Calculated properties

Within r²SCAN, Ru substituting for Al at the coincidence interface of NiAl(110) with bcc Ta(110) (one solute atom per 0.70 nm², matched at 2:3 surface cells, rotated by 0°, Ta strained by 0.1% and 0.1%) (remark: not checked against measurements; an idealized interface, with no sites tried inside the Ta; the conductor would break within itself first) is found to have a free-surface segregation energy from a substitutional site in bulk NiAl (negative if bound) (solute on the Ta fracture surface) of 0.22 eV.
Within transition-state theory on rev-vdW-DF2//r2SCAN+rVV10, the reaction N2H4(g) → NH2* + NH2* (dissociative adsorption; NH2 goes to the N atom and NH2 to the In atom) at two bonded surface atoms (bare In and bare N) on InN(112̄0) clean surface (1.40 nm² simulation cell) (remark: r2SCAN+rVV10 missed its lab check on barriers; a higher saddle may lie on the way) is found to have a log10 of the rate of crossing the barrier in s⁻¹ (from the gas at 1 Torr, per free site, 550 °C) of -5.3, a log10 of the rate of crossing the barrier in s⁻¹ (from the gas at 1 Torr, per free site, 700 °C) of -4.1, a log10 of the rate constant of crossing the barrier in s⁻¹ (from the adsorbed state, 400 °C) of -8.2, a log10 of the rate constant of crossing the barrier in s⁻¹ (from the adsorbed state, 550 °C) of -4.0 and a log10 of the rate constant of crossing the barrier in s⁻¹ (from the adsorbed state, 700 °C) of -1.2.
Within r2SCAN with semicore states, the 28 In atoms in amorphous In-Ga-Zn oxide (In:Ga:Zn = 2:1:2) (defect-free, quenched sample 7) (remark: such values missed their lab check, which had only other elements; a learned potential made the glass) is found to have a mean size of the quadrupole coupling C_Q of ¹¹⁵In (over all) of 228 MHz, a mean size of the quadrupole coupling C_Q of ¹¹⁵In (over the 3 bonded to 4 O) of 258 MHz, a mean size of the quadrupole coupling C_Q of ¹¹⁵In (over the 9 bonded to 5 O) of 250 MHz and a mean size of the quadrupole coupling C_Q of ¹¹⁵In (over the 16 bonded to 6 O) of 209 MHz.
Within rev-vdW-DF2//r2SCAN+rVV10, the etch step *In + *OH + HF(g) + HF(g) → *In-F + HF(g) + H2O(g) (HF turning OH into H2O, with a second HF as the proton's relay) on hydroxylated In₂O₃(111) (bixbyite) carrying 3.4 bridging OH groups per nm² (lateral cell size: 1.78 nm²) (remark: not checked against measurements; a barrierless path may exist; a higher saddle may lie on the way; the saddle covers only a later part of the step; the saddle covers only part of the step; the saddle may be that of another motion) is found to have a reverse barrier (from the adsorbed products) of 0.06 eV.
A substitutional sodium atom (Na_{C}) in diamond (C) (charge -1, spin 1, about C2v symmetry, nucleus: C with 4 C at 1.52 to 1.55 Å, 2.25 Å from the atom with the most spin, mean of 4 alike) was studied in DD-PBE0 on HSE06 geometries, where its isotropic ¹³C hyperfine coupling a equals 19.8 MHz, its axial ¹³C hyperfine coupling b (A∥ = a + 2b) equals 2.31 MHz and its net spin on the atom (in its Voronoi cell) equals 0.037 electrons.
Within detailed balance with unit sticking on r2SCAN+rVV10//rev-vdW-DF2, AlClF₂ at Al-terminated ZrAl₃(110) (D0₂₃ phase) (remark: the same calculation in rev-vdW-DF2 missed its lab check on binding energies) is found to have a log10 of the desorption rate constant in s⁻¹ (200 °C) of -9.4, a log10 of the desorption rate constant in s⁻¹ (300 °C) of -4.8 and a log10 of the desorption rate constant in s⁻¹ (400 °C) of -1.6.
An O atom (bonded to 2 In and 1 Ga; 3.93 Å from the defect) at interstitial H (charge -1; as a hydroxyl; nearest metals Ga at 2.5 Å, Ga at 2.5 Å, In at 2.6 Å, In at 2.7 Å and In at 2.8 Å) in amorphous In-Ga-Zn oxide (In:Ga:Zn = 4:1:1) was studied in LAK on r2SCAN geometries (remark: such values missed their lab check; a learned potential made the glass; the structure isn't a minimum in HSE06; metals trap two of the electrons, and in HSE06 such forms are almost never as stable as charge +1), where its quadrupole coupling C_Q of ¹⁷O equals 3.93 MHz.
Within r2SCAN+rVV10, one He atom in silicon-rich amorphous SiN:H containing 13 at.% hydrogen (modeled as Si₅₂N₅₆H₁₆) (lowest-energy site in one cell, centered 2.15 Å from the nearest atom of the pristine glass, shortest contact He–H 2.19 Å) (remark: not checked against measurements; the glass is a bond-switching model) is found to have a solution energy (from the free gas, negative if bound) of 0.00 eV and a zero-point correction to the solution energy of 0.03 eV.
tetragonal (P42/nmc) Hf0.75Zr0.25O2 with Mg on 3.12% of the cation sites and compensating vacancies on 1.56% of the O sites (stress-free, one quasi-random Hf23Zr8MgO63 cell) was studied in r²SCAN (remark: not checked against measurements), where its shortest edge of the pseudocubic cell equals 5.070 Å, its middle edge of the pseudocubic cell equals 5.070 Å and its longest edge of the pseudocubic cell equals 5.191 Å.
Within HSE06 on r2SCAN geometries, an O atom (neighbours Zn at 1.86 Å (which has 3 O), In at 2.06 Å (5 O), In at 2.22 Å (6 O); 3.01 Å from the defect) at an O vacancy with one H 2.7 Å away (charge 0; as H on metal; the missing O was bonded to 2 In and 1 Zn; the metals nearest to the vacant site are In at 1.7 Å, Zn at 2.1 Å, In at 2.2 Å, In at 3.1 Å and Zn at 3.7 Å) in amorphous oxide of In and Zn in the atomic ratio 1:1 (remark: not checked against measurements; a learned potential made the glass; this form is never the stable one in HSE06) is found to have an isotropic ¹⁷O hyperfine coupling of -12.0 MHz, a principal ¹⁷O hyperfine value (smallest in size) of -6.6 MHz, a principal ¹⁷O hyperfine value (middle in size) of -6.8 MHz and a principal ¹⁷O hyperfine value (largest in size) of -22.6 MHz.
Within HSE, the aluminum-magnesium pair (Al_{Ti}–Mg_{Ti}) in rutile (TiO₂) (charge 0, spin 1/2, about C1 symmetry, nucleus: O with 1 Ti at 1.80 Å, 1 Al at 1.85 Å and 1 Mg at 2.04 Å, 2.5 Å from the atom with the most spin) (remark: a lower, rearranged state exists) is found to have a principal ¹⁷O hyperfine value (smallest in size) of 6.34 MHz, a principal ¹⁷O hyperfine value (middle in size) of 7.74 MHz, a principal ¹⁷O hyperfine value (largest in size) of -8.51 MHz and a core-polarization part of the isotropic ¹⁷O hyperfine coupling of 4.58 MHz.
Scandium on the aluminum site (Sc_{Al}) in sapphire (Al₂O₃) (charge +1, spin 1/2, about C1 symmetry, nucleus: Sc with 6 O at 1.98 to 2.12 Å, part of the defect, 4.29 Å from the atom with the most spin) was studied in r2SCAN on HSE06 geometries (remark: not checked against measurements), where its quadrupole coupling eQVzz/h of ⁴⁵Sc equals -18.7 MHz.